First-principles data

When the band of the O-H stretch of weakly hydrogen-bonded OH bonded to Si (2 modes per cell) at the reacting site after the step Ta-O-H* + HfCl4 → Ta-O-HfCl3* + HCl (earlier: TaCl5 binds at O-H and loses Cl as HCl, then H2O replaces the grafted group's Cl with OH, releasing HCl (four times)) on SiO2(101) (α-cristobalite, 4.9 single silanols/nm²) (1.6 nm² supercell) is calculated with rev-vdW-DF2 (remark: not checked against measurements; the product may have lower forms), the out-of-plane IR intensity per cell is 93 km/mol.
When the band of the symmetric Si-Cl stretch of Cl bonded to Si (mixed with the motion of the slab's own bonds; Si-Si stretch of Si bonded to three Cl and Si; the lower in wavenumber of 2 such; one mode per cell) at the reacting site after the step SiCl4(g) → SiCl3* + Cl* (at two bonded surface atoms (bare Si and bare Si)) on otherwise H-covered Si(110) (1.3 nm² cell) is calculated with r2SCAN+rVV10 (remark: not checked against measurements; the product may have lower forms; less sure, as it couples to atoms that were held), the out-of-plane IR intensity per cell is 2.6 km/mol.